Computed values

## chalcopyrite MgSnP₂
AMSET without the carriers' screening of phonons (r2SCAN's bands fitted to HSE06's, with spin-orbit coupling) results
AMSET electron drift mobility at T = 900 K: 57 cm²/(V s)
AMSET power factor at 900 K and optimal electron doping: 40.4 μW/(cm K²)
thermoelectric power from AMSET for 10¹⁹ electrons/cm³ at 900 K: -385 μV/K
zT_max (n-type, 900 K, assumed κ_lat): 1.15
second-best-axis μn at 900 K computed with AMSET: 57 cm²/(V s)
polar optical phonon scattering rate of electrons in the pure crystal at 900 K: 78.9 per ps

## magnesium zinc telluride MgZn₄Te₅ (P3m1)
AMSET without the carriers' screening of phonons (r2SCAN's bands fitted to HSE06's, with spin-orbit coupling) results
AMSET electron drift mobility at T = 900 K: 91 cm²/(V s)
AMSET power factor at 900 K and optimal electron doping: 14.2 μW/(cm K²)
thermoelectric power from AMSET for 10¹⁹ electrons/cm³ at 900 K: -243 μV/K
zT_max (n-type, 900 K, assumed κ_lat): 0.47
polar optical phonon scattering rate of electrons in the pure crystal at 900 K: 81.8 per ps
fraction of electron scattering due to polar phonons in the pure crystal at 900 K: 90 %